Simulation summary

Calculations on a F substitutional on O (F(O)) in hafnon (hafnium(IV) silicate) with hybrid DFT (HSE06) yield a shortest F–Si bond length, q = +1 of 1.67 angstrom, an off-centre displacement of the F atom at charge +1 of 0.16 angstrom, a shortest F–Hf bond length, q = -1 of 2.07 angstrom and an off-centre displacement of the F atom at charge -1 of 0.12 angstrom.
With hybrid DFT (HSE06), we obtain for a F substitutional on Ge (F(Ge)) in ordered Ge0.25Si0.75 (P-4m2) (ordered alloy) a shortest F–Si bond length, q = +1 of 1.72 angstrom, an off-centre displacement of the F atom at charge +1 of 1.17 angstrom, a shortest F–Si bond length, q = 0 of 1.65 angstrom, an off-centre displacement of the F atom at charge 0 of 1.12 angstrom, a shortest F–Si bond length, q = -1 of 1.64 angstrom and an off-centre displacement of the F atom at charge -1 of 1.10 angstrom.
Calculations on a F substitutional on O (F(O)) in zircon (ZrSiO4) with hybrid DFT (HSE06) yield a shortest F–Si bond length, q = +1 of 1.67 angstrom, an off-centre displacement of the F atom at charge +1 of 0.15 angstrom, a shortest F–Zr bond length, q = -1 of 2.07 angstrom and an off-centre displacement of the F atom at charge -1 of 0.14 angstrom.
Calculations on a F interstitial defect (F(i)) in alpha-quartz silicon(IV) oxide with hybrid DFT (HSE06) (remark: the guest may have taken a host atom's site) yield a shortest F–Si bond length, q = +1 of 1.68 angstrom.
With hybrid DFT (HSE06), we obtain for a F interstitial defect (F(i)) in silicon carbodiimide nitride (Si2CN4) (Aea2) (remark: the guest may have taken a host atom's site) a shortest F–Si bond length, q = 0 of 1.58 angstrom.
Calculations on a F substitutional on C (F(C)) in 4H-carborundum (lattice site of multiplicity 2 and Wyckoff letter b, bonded to 4 Si, bond lengths averaging 1.88 Å) with DD-RSH-CAM yield a shortest F–Si bond length, q = -1 of 1.61 angstrom and an off-centre displacement of the F atom at charge -1 of 0.87 angstrom.
Calculations on a F substitutional on N (F(N)) in disilicon dinitride oxide (Si2ON2) (Cmc21) with DFT (r2SCAN) yield a shortest F–Si bond length, q = -2 of 1.93 angstrom and an off-centre displacement of the F atom at charge -2 of 1.93 angstrom.